Calculated properties

Compound & Symmetry & Method & Remark & Result \\
\hline
ZnIn$_2$Se$_3$S & P1, #1 & r2SCAN+rVV10 and r2SCAN & signs depend on the cell's orientation & piezoelectric strain tensor component d$_{21}$ -0.9 pC/N; piezoelectric strain tensor component d$_{22}$ 1.1 pC/N; piezoelectric strain tensor component d$_{23}$ -0.2 pC/N; piezoelectric strain tensor component d$_{24}$ -3.0 pC/N; piezoelectric strain tensor component d$_{25}$ 7.2 pC/N; piezoelectric strain tensor component d$_{26}$ 0.0 pC/N \\
cesium neodymium tetraphosphate & P2$_1$, #4 & r²SCAN & signs depend on the cell's orientation & piezoelectric strain tensor component d$_{34}$ -0.6 pC/N; piezoelectric strain tensor component d$_{36}$ -3.1 pC/N \\
VO2 & P1 & r2SCAN+U and HSE06 & signs depend on the cell's orientation & piezoelectric strain tensor component d$_{11}$ -3.4 pC/N; piezoelectric strain tensor component d$_{12}$ -5.0 pC/N; piezoelectric strain tensor component d$_{13}$ 1.9 pC/N; piezoelectric strain tensor component d$_{14}$ 8.6 pC/N; piezoelectric strain tensor component d$_{15}$ 1.4 pC/N; piezoelectric strain tensor component d$_{16}$ 0.6 pC/N \\
Hf$_2$ON$_2$ & P1, #1 & r²SCAN & signs depend on the cell's orientation & piezoelectric strain tensor component d$_{31}$ -0.6 pC/N; piezoelectric strain tensor component d$_{32}$ 0.1 pC/N; piezoelectric strain tensor component d$_{33}$ 0.5 pC/N; piezoelectric strain tensor component d$_{34}$ -1.8 pC/N; piezoelectric strain tensor component d$_{35}$ -0.5 pC/N; piezoelectric strain tensor component d$_{36}$ 0.0 pC/N \\
LaMoO4Br & Pc & r²SCAN & signs depend on the cell's orientation & piezoelectric strain tensor component d$_{11}$ 0.0 pC/N; piezoelectric strain tensor component d$_{12}$ -0.2 pC/N; piezoelectric strain tensor component d$_{13}$ 0.1 pC/N; piezoelectric strain tensor component d$_{15}$ -2.0 pC/N; piezoelectric strain tensor component d$_{24}$ -0.4 pC/N; piezoelectric strain tensor component d$_{26}$ -0.5 pC/N \\
Ba$_2$Ag$_2$SeSF$_2$ & P4mm, #99 & r²SCAN & signs depend on the cell's orientation & piezoelectric strain tensor component d$_{15}$ 2.6 pC/N; piezoelectric strain tensor component d$_{31}$ 0.6 pC/N; piezoelectric strain tensor component d$_{33}$ -0.8 pC/N \\
Ag2CuAsO4 & P1 & r²SCAN & signs depend on the cell's orientation & piezoelectric strain tensor component d$_{31}$ -6.5 pC/N; piezoelectric strain tensor component d$_{32}$ 6.3 pC/N; piezoelectric strain tensor component d$_{33}$ -1.1 pC/N; piezoelectric strain tensor component d$_{34}$ -1.6 pC/N; piezoelectric strain tensor component d$_{35}$ -4.5 pC/N; piezoelectric strain tensor component d$_{36}$ 15.4 pC/N \\
AgZnAsS3 & Cc & r²SCAN & signs depend on the cell's orientation & piezoelectric strain tensor component d$_{11}$ 3.1 pC/N; piezoelectric strain tensor component d$_{12}$ -1.6 pC/N; piezoelectric strain tensor component d$_{13}$ 0.0 pC/N; piezoelectric strain tensor component d$_{15}$ 8.9 pC/N; piezoelectric strain tensor component d$_{24}$ 11.0 pC/N; piezoelectric strain tensor component d$_{26}$ 6.1 pC/N \\
Er$_3$NiGaS$_7$ & P6$_3$, #173 & r2SCAN and HSE06 & signs depend on the cell's orientation & piezoelectric strain tensor component d$_{14}$ 0.8 pC/N; piezoelectric strain tensor component d$_{15}$ 3.5 pC/N; piezoelectric strain tensor component d$_{31}$ 2.2 pC/N; piezoelectric strain tensor component d$_{33}$ -8.6 pC/N \\
Th3P4 & I-43d & r²SCAN & signs depend on the cell's orientation & piezoelectric strain tensor component d$_{14}$ -8.3 pC/N \\
CuGa$_5$Te$_8$ & C2, #5 & r2SCAN+rVV10 and r2SCAN & signs depend on the cell's orientation & piezoelectric strain tensor component d$_{14}$ 1.1 pC/N; piezoelectric strain tensor component d$_{16}$ -0.3 pC/N; piezoelectric strain tensor component d$_{21}$ -1.1 pC/N; piezoelectric strain tensor component d$_{22}$ 0.4 pC/N; piezoelectric strain tensor component d$_{23}$ 0.8 pC/N; piezoelectric strain tensor component d$_{25}$ 1.0 pC/N \\
CaVSi4O11 & Pna21 & r2SCAN+U and HSE06 & signs depend on the cell's orientation & piezoelectric strain tensor component d$_{15}$ 0.7 pC/N; piezoelectric strain tensor component d$_{24}$ 2.7 pC/N; piezoelectric strain tensor component d$_{31}$ 0.1 pC/N; piezoelectric strain tensor component d$_{32}$ -1.5 pC/N; piezoelectric strain tensor component d$_{33}$ 2.3 pC/N \\
V$_9$S$_8$ & P1, #1 & r2SCAN+U and HSE06 & signs depend on the cell's orientation & piezoelectric strain tensor component d$_{11}$ 3.8 pC/N; piezoelectric strain tensor component d$_{12}$ -2.1 pC/N; piezoelectric strain tensor component d$_{13}$ -1.1 pC/N; piezoelectric strain tensor component d$_{14}$ 12.5 pC/N; piezoelectric strain tensor component d$_{15}$ -13.1 pC/N; piezoelectric strain tensor component d$_{16}$ -6.1 pC/N \\
ordered Mg$_{0.5}$Zn$_{0.5}$S & I$\bar{4}$2d, #122 & r²SCAN & signs depend on the cell's orientation & piezoelectric strain tensor component d$_{14}$ 5.6 pC/N; piezoelectric strain tensor component d$_{36}$ 6.8 pC/N \\
BaAl$_2$Te$_4$ & I422, #97 & r2SCAN+rVV10 and r2SCAN & signs depend on the cell's orientation & piezoelectric strain tensor component d$_{14}$ -4.3 pC/N \\
LaGaSe2 & Pm & r2SCAN+rVV10 and r2SCAN & signs depend on the cell's orientation & piezoelectric strain tensor component d$_{11}$ 7.8 pC/N; piezoelectric strain tensor component d$_{12}$ -10.0 pC/N; piezoelectric strain tensor component d$_{13}$ 1.9 pC/N; piezoelectric strain tensor component d$_{15}$ 0.9 pC/N; piezoelectric strain tensor component d$_{24}$ -10.4 pC/N; piezoelectric strain tensor component d$_{26}$ -5.5 pC/N \\